RPBE ΔSCF on r²SCAN+rVV10 geometries gives a Cl atom (in ClP; bonded to P) of reacted PCl3 (split into ClP (on O and Ru) and 2 × Cl (on Ru)) on Ru(0001), with a quarter layer of O in hcp hollows (2×2) (coverage 0.99 per nm²) (remark: not checked against measurements; other products may be lower) a core-level Cl 2p3/2 binding-energy shift (relative to Cl bonded to P in gaseous PCl3, after adding the adsorbate-free surface's work function) of -2.65 eV.
RPBE ΔSCF on r²SCAN+rVV10 geometries gives a Cl atom (bonded to Hf, and to Si of the surface) of intact adsorbed HfCl4 on NiSi(010) (clean surface, Pnma indexing, b = shortest axis) (coverage 0.89 × 10¹⁴ cm⁻²) (remark: not checked against measurements; the thin slab distorts; the surface is metastable, as it has a lower form) a core-level Cl 2p3/2 binding-energy shift (relative to Cl bonded to Hf in gaseous HfCl4, after adding the adsorbate-free surface's work function) of -2.06 eV.
r²SCAN ΔSCF on r²SCAN+rVV10 geometries gives a Cl atom (bonded to Zr; one of 4 alike) of intact adsorbed ZrCl4 on dried amorphous SiO2, with strained, exposed Si and 1.4 free OH per nm² (coverage 0.69 per nm²) (remark: not checked against measurements; one small patch, and a learned potential made the glass; the surface is metastable, as it has a lower form; at best metastable, as a reacted form is lower) a core-level Cl 2p3/2 binding-energy shift (relative to Cl bonded to Zr in gaseous ZrCl4) of -1.31 eV, an initial-state part of the Cl 2p3/2 shift (relative to Cl bonded to Zr in gaseous ZrCl4) of -0.63 eV and a final-state (screening) part of the Cl 2p3/2 shift (relative to Cl bonded to Zr in gaseous ZrCl4) of -0.68 eV.
r²SCAN ΔSCF on r²SCAN+rVV10 geometries gives a Cl atom (bonded to Si; accepting an H bond from O; one of 2 alike) of intact adsorbed Si(nPr)Cl3 on a-Al2O3 functionalized with OH at 7.2 groups/nm² (coverage 0.90 × 10¹⁴ cm⁻²) (remark: not checked against measurements; one small patch, and a learned potential made the glass; the surface is metastable, as it has a lower form; at best metastable, as a reacted form is lower; a bond of the surface opens) a core-level Cl 2p3/2 binding-energy shift (relative to Cl bonded to Si in gaseous Si(nPr)Cl3) of -2.61 eV, an initial-state part of the Cl 2p3/2 shift (relative to Cl bonded to Si in gaseous Si(nPr)Cl3) of -1.28 eV and a final-state (screening) part of the Cl 2p3/2 shift (relative to Cl bonded to Si in gaseous Si(nPr)Cl3) of -1.33 eV.
r²SCAN ΔSCF on r²SCAN+rVV10 geometries predicts that a Cl atom (in Cl3Hf; bonded to Hf; Cl-Hf 2.28 Å) of the adsorbed product of the step HfCl4 → HfCl3* + Cl* on bare (110) face of InP (coverage 0.68 × 10¹⁴ cm⁻²) (remark: not checked against measurements; the product may have lower forms) has a core-level Cl 2p3/2 binding-energy shift (relative to Cl bonded to Hf in gaseous HfCl4) of -1.42 eV, an initial-state part of the Cl 2p3/2 shift (relative to Cl bonded to Hf in gaseous HfCl4) of 0.14 eV and a final-state (screening) part of the Cl 2p3/2 shift (relative to Cl bonded to Hf in gaseous HfCl4) of -1.56 eV.
r²SCAN ΔSCF on r²SCAN+rVV10 geometries predicts that a Cl atom (bonded to 3 Mo of the surface) of reacted BCl3 (split into BCl2 (on Mo and O) and Cl (on Mo)) on Mo(110), with half a layer of O in threefold hollows (2×1) (coverage 0.89 per nm²) (remark: not checked against measurements; other products may be lower) has a core-level Cl 2p3/2 binding-energy shift (relative to Cl bonded to B in gaseous BCl3, after adding the adsorbate-free surface's work function) of -2.86 eV, an initial-state part of the Cl 2p3/2 shift (relative to Cl bonded to B in gaseous BCl3, after adding the adsorbate-free surface's work function) of 0.50 eV and a final-state (screening) part of the Cl 2p3/2 shift (relative to Cl bonded to B in gaseous BCl3, after adding the adsorbate-free surface's work function) of -3.36 eV.
r²SCAN ΔSCF on r²SCAN+rVV10 geometries predicts that a Cl atom (in Cl4Mo; bonded to Mo, and to Co of the surface; one of 2 alike) of reacted MoCl5 (split into Cl4Mo (on Co) and Cl (on Co)) on pristine cobalt (0001) substrate (coverage 1.19 × 10¹⁴ cm⁻²) (remark: not checked against measurements; other products may be lower) has a core-level Cl 2p3/2 binding-energy shift (relative to Cl bonded to H in gaseous HCl, after adding the adsorbate-free surface's work function) of -4.13 eV, an initial-state part of the Cl 2p3/2 shift (relative to Cl bonded to H in gaseous HCl, after adding the adsorbate-free surface's work function) of 0.07 eV and a final-state (screening) part of the Cl 2p3/2 shift (relative to Cl bonded to H in gaseous HCl, after adding the adsorbate-free surface's work function) of -4.20 eV.
PBEsol ΔSCF on r²SCAN+rVV10 geometries gives a Cl atom (bonded to Hf, and to Ru of the surface; one of 4 alike) of intact adsorbed HfCl4 on bare (110) face of RuAl (coverage 1.00 × 10¹⁴ cm⁻²) (remark: not checked against measurements; at best metastable, as a reacted form is lower) a core-level Cl 2p3/2 binding-energy shift (relative to Cl bonded to Hf in gaseous HfCl4, after adding the adsorbate-free surface's work function) of -2.56 eV.
r²SCAN ΔSCF on r²SCAN+rVV10 geometries predicts that a Cl atom (bonded to Ir of the surface) of reacted HCl (split into Cl (on Ir) and H (on Ir)) on Ir(111) surface with a 1/4 ML (2×2) oxygen overlayer in fcc hollow sites (coverage 0.98 × 10¹⁴ cm⁻²) (remark: not checked against measurements; other products may be lower) has a core-level Cl 2p3/2 binding-energy shift (relative to Cl bonded to H in gaseous HCl, after adding the adsorbate-free surface's work function) of -4.86 eV, an initial-state part of the Cl 2p3/2 shift (relative to Cl bonded to H in gaseous HCl, after adding the adsorbate-free surface's work function) of -0.40 eV and a final-state (screening) part of the Cl 2p3/2 shift (relative to Cl bonded to H in gaseous HCl, after adding the adsorbate-free surface's work function) of -4.46 eV.
HSE06 ΔSCF on r²SCAN+rVV10 geometries gives a Cl atom (in Cl3Hf; bonded to Hf; accepting an H bond from N; one of 2 alike) of the adsorbed product of the step N-H* + HfCl4 → N-HfCl3* + HCl on aminated monoclinic HfO2(001), with 3.8 bridging NH2 and 3.8 bridging OH per nm² (coverage 0.95 per nm²) (remark: not checked against measurements; the surface is metastable, as it has a lower form; the product may have lower forms) a core-level Cl 2p3/2 binding-energy shift (relative to Cl bonded to Hf in gaseous HfCl4) of -3.44 eV.
r²SCAN ΔSCF on r²SCAN+rVV10 geometries gives a Cl atom (bonded to Al, and to Ta of the surface; one of 2 alike) of intact adsorbed AlCl3 on bare cubic TaN(100), distorted (coverage 0.65 per nm²) (remark: not checked against measurements; the thin slab distorts; the surface is metastable, as it has a lower form; the slab is probably too thin, so it may be 0.4 eV off) a core-level Cl 2p3/2 binding-energy shift (relative to Cl bonded to Al in gaseous AlCl3, after adding the adsorbate-free surface's work function) of -2.61 eV, an initial-state part of the Cl 2p3/2 shift (relative to Cl bonded to Al in gaseous AlCl3, after adding the adsorbate-free surface's work function) of -0.27 eV and a final-state (screening) part of the Cl 2p3/2 shift (relative to Cl bonded to Al in gaseous AlCl3, after adding the adsorbate-free surface's work function) of -2.34 eV.
PBEsol ΔSCF on r²SCAN+rVV10 geometries gives a Cl atom (bonded to Ta, and to 2 Rh of the surface; one of 2 alike) of intact adsorbed TaCl5 on pristine rhodium (111) substrate (coverage 1.01 × 10¹⁴ cm⁻²) (remark: not checked against measurements) a core-level Cl 2p3/2 binding-energy shift (relative to Cl bonded to Ta in gaseous TaCl5, 2.32 Å from its heavy neighbour, after adding the adsorbate-free surface's work function) of -1.48 eV.